DFT results

compound, space group, theory, remark, computed energy gap [eV], observed
needle-like strontium hafnium selenide, -, HSE06, -, 0.89, -
Ag2Ge2O7, No. 15, HSE06, -, 1.81, -
Ca2BCN, No. 63, HSE06, -, 2.42, -
Cs2GaAlTe4, C2, HSEsol, -, 2.42, -
Mg2ZnS3, No. 36, HSE06, -, 4.19, -
Cu3Cd2Zn2Al3Te8Se2, P1, r2SCAN, -, 1.35, -
NaNbO3, P212121, evGW0, -, 4.30, NaNbO3 (Pbcm): band gap = 3.26 eV
B2 MgAg, -, r2SCAN, -, 0.00, "band gap = 0 eV (metallic, no gap)"
LuHf2ON3, No. 63, TASK, -, 1.00, -
Dy14In2O23(O2), No. 1, HSE06, 4f levels left out, 4.77, -
LiCo2Ni6Ga9As2, No. 10, PBEsol, -, 0.00, -
Cs3TaO4, No. 59, HSE06, -, 5.21, -
Zn2(NH2)F3, Cmcm, HSE06, -, 5.00, -
BeCN2, No. 185, HSE06, -, 3.44, -
Ba2ScAlO5, P63/mmc, HSE06, -, 3.74, -
AlF3 (aluminium trifluoride), No. 2, HSE06, -, 8.91, AlF3 (R-3c): band gap = 11.0 eV (approximate value)
CaMnSi, No. 129, HSE06, -, 0.41, -
Li5GeS2, No. 164, r2SCANh, -, 1.57, -
GeSi6, C2, HSEsol, -, 1.53, -
Na2ScInS4, No. 10, HSE06, -, 2.33, -
MgNiO2, No. 139, HSE06, -, 4.79, -
CaPo (calcium polonide), No. 194, HSE06, -, 2.17, -
InSbO2F4, No. 13, HSE06, -, 3.33, -
PbTa2N2Cl6, C2/m, HSE06, -, 3.25, -